DFT results

Crystal & Symmetry & Method & Result \\
\hline
SnCdRbBr6 & P-31c, trigonal & r2SCAN+rVV10 & electrons per atom (filled shells, Sn 5p) 1.7; electrons per atom (filled shells, Br 4p) 5.5; band centre from the valence band top (filled shells, Br 4p) -2.70 eV \\
K6Te2Se & Immm, orthorhombic & r2SCAN+rVV10 & electrons per atom (filled shells, Se 4p) 5.4; band centre from the valence band top (filled shells, Se 4p) -0.32 eV \\
Sm2GeB2O8 & Pbcn, orthorhombic & r2SCAN & electrons per atom (filled shells, B 2p) 1.0; band centre from the valence band top (filled shells, B 2p) -5.01 eV; electrons per atom (filled shells, O 2p) 4.9; band centre from the valence band top (filled shells, O 2p) -2.39 eV \\
SnPb3Sr3S8 & R-3m, rhombohedral & r2SCAN+rVV10 & electrons per atom (filled shells, Pb 6s) 2.0; band centre from the valence band top (filled shells, Pb 6s) -6.77 eV; electrons per atom (filled shells, Pb 6p) 1.5; electrons per atom (filled shells, Sn 5s) 1.2; band centre from the valence band top (filled shells, Sn 5s) -7.88 eV; electrons per atom (filled shells, Sn 5p) 2.0 \\
MnHfAs & Pnma, orthorhombic & r2SCAN & electrons per atom (filled shells, Hf 5d) 3.3; band centre from the Fermi level (filled shells, Hf 5d) -2.98 eV; electrons per atom (filled shells, Mn 3d) 5.8; band centre from the Fermi level (filled shells, Mn 3d) -2.39 eV; electrons per atom (filled shells, As 4s) 1.5; band centre from the Fermi level (filled shells, As 4s) -12.77 eV \\
beta-BiCsS2 & - & r2SCAN+rVV10 & electrons per atom (filled shells, Cs 5p) 6.0; band centre from the valence band top (filled shells, Cs 5p) -7.76 eV; electrons per atom (filled shells, Bi 6s) 1.9; band centre from the valence band top (filled shells, Bi 6s) -9.95 eV; electrons per atom (filled shells, Bi 6p) 2.3; electrons per atom (filled shells, S 3p) 4.8 \\
ordered Ba0.5Sr0.5As & P-62m, hexagonal & r2SCAN+rVV10 & electrons per atom (filled shells, Ba 5p) 6.0; band centre from the valence band top (filled shells, Ba 5p) -13.21 eV; electrons per atom (filled shells, As 4s) 1.8; band centre from the valence band top (filled shells, As 4s) -9.78 eV; electrons per atom (filled shells, As 4p) 4.5; band centre from the valence band top (filled shells, As 4p) -1.73 eV \\
CsCl-type CdGd & Pm-3m, cubic & r2SCAN & electrons per atom (filled shells, Gd 5d) 2.6; band centre from the Fermi level (filled shells, Gd 5d) -1.44 eV; electrons per atom (filled shells, Gd 4f) 7.0; band centre from the Fermi level (filled shells, Gd 4f) -5.64 eV; electrons per atom (filled shells, Cd 4d) 9.9; band centre from the Fermi level (filled shells, Cd 4d) -8.90 eV \\
AgTlRbCl6 & C2, monoclinic & r2SCAN+rVV10 & electrons per atom (filled shells, Rb 4p) 6.0; band centre from the valence band top (filled shells, Rb 4p) -8.99 eV; electrons per atom (filled shells, Tl 6s) 1.0; band centre from the valence band top (filled shells, Tl 6s) -6.30 eV; electrons per atom (filled shells, Tl 6p) 1.3; electrons per atom (filled shells, Ag 4d) 9.5 \\
RbKNbF6 & P-31c & r2SCAN & electrons per atom (filled shells, Rb 4p) 6.0; band centre from the valence band top (filled shells, Rb 4p) -11.64 eV; electrons per atom (filled shells, K 3p) 6.0; band centre from the valence band top (filled shells, K 3p) -14.38 eV; electrons per atom (filled shells, Nb 4d) 2.5; band centre from the valence band top (filled shells, Nb 4d) -5.67 eV \\
Cu3Pr3Sb4 & I-43d, cubic & r2SCAN & electrons per atom (filled shells, Sb 5p) 3.8; band centre from the valence band top (filled shells, Sb 5p) -2.58 eV \\
ZrCu4Se4 & I-42m, tetragonal & r2SCAN & electrons per atom (filled shells, Cu 3d) 9.8; band centre from the valence band top (filled shells, Cu 3d) -1.94 eV; electrons per atom (filled shells, Zr 4d) 3.1; band centre from the valence band top (filled shells, Zr 4d) -3.09 eV; electrons per atom (filled shells, Se 4p) 4.7; band centre from the valence band top (filled shells, Se 4p) -3.49 eV \\
Y4Mg5In & C2/m & r2SCAN & electrons per atom (filled shells, Y 4d) 2.5; band centre from the Fermi level (filled shells, Y 4d) -1.28 eV; electrons per atom (filled shells, In 5s) 1.3; band centre from the Fermi level (filled shells, In 5s) -5.67 eV; electrons per atom (filled shells, In 5p) 3.0; band centre from the Fermi level (filled shells, In 5p) -1.89 eV \\
RuAg3O4 & P4122, tetragonal & r2SCAN & electrons per atom (filled shells, Ag 4d) 9.8; band centre from the valence band top (filled shells, Ag 4d) -2.64 eV; electrons per atom (filled shells, Ru 4d) 5.6; band centre from the valence band top (filled shells, Ru 4d) -4.12 eV; electrons per atom (filled shells, O 2p) 4.9; band centre from the valence band top (filled shells, O 2p) -3.63 eV \\
C13H8N2O5 & Fdd2, orthorhombic & r2SCAN+rVV10 & electrons per atom (filled shells, N 2p) 1.9; band centre from the valence band top (filled shells, N 2p) -7.47 eV \\
WNi2RhPt2 & Pmc21 & r2SCAN & electrons per atom (filled shells, W 5d) 4.8; band centre from the Fermi level (filled shells, W 5d) -3.83 eV; electrons per atom (filled shells, Ni 3d) 8.8; band centre from the Fermi level (filled shells, Ni 3d) -1.99 eV; electrons per atom (filled shells, Rh 4d) 8.2; band centre from the Fermi level (filled shells, Rh 4d) -3.46 eV \\